DFT results

[r²SCAN] Nb3PtC (Cmcm): formation enthalpy = -0.59 eV per atom
[r²SCAN] In2AlN3 (Cmc21): formation enthalpy = -0.60 eV per atom